DFT results

compound; symmetry; case; functional; result
wurtzite cadmium selenide; P6₃mc, No. 186; As(Se) defect, substitution level 1/18; GGA-PBEsol; "lattice parameter along the a axis 4.301 Å; c-axis lattice parameter 7.042 Å; average distance from the impurity site to the 4 nearest atoms 2.574 Å; atomic volume change ΔΩ/Ω0 -0.154 %"
NaGe3P3; Pmc21; As substituting for P (site 1 of 3), 1 in 12; GGA-PBE; "lattice parameter along the a axis 3.682 Å; unit cell dimension b 8.463 Å; c-axis lattice parameter 10.63 Å; average distance from the impurity site to the 3 nearest atoms 2.466 Å; atomic volume change ΔΩ/Ω0 0.759 %"
CeAgCuGe2; I-4m2; -; GGA-PBE; "lattice parameter along the a axis 4.235 Å; c-axis lattice parameter 10.76 Å; mass per unit volume 7.864 g/cm3; average nearest-neighbor distance 2.665 Å; shortest interatomic distance 2.476 Å"
Ga₃AlSb₂As₂; P4̄m2, No. 115; Zn(Ga) defect (next to 4 As), Zn doping level: 8.33%; GGA-PBEsol; "lattice parameter along the a axis 4.164 Å; c-axis lattice parameter 11.88 Å; average distance from the impurity site to the 4 nearest atoms 2.461 Å; atomic volume change ΔΩ/Ω0 -0.396 %"